Calculated properties

We ran DFT-PBEsol on MgZn2S2Se (I-4m2) and found that its V/N is 21.4 Å3/atom.